| crystal | symmetry | system | method | ionization energy [eV] |
|---|---|---|---|---|
| zinc-blende SiGe (1 1 0) | F-43m | H-terminated 15.7 Å slab | PBE0@PBE | 5.1 |
| orthorhombic PbCl2 (0 1 0) | - | thickness t = 6.7 Å | LDA | 7.2 |